Computed values

DFT (r2SCAN) gives a thin (100)-oriented layer of CsRbCaCl4 (with a thickness of about 8 Å) an ionisation energy of 6.25 eV. LAK predicts that the (101) surface of tetragonal SrB2C2 in I4/mcm (8.9-Å-thick slab) has an ionisation energy of 3.66 eV.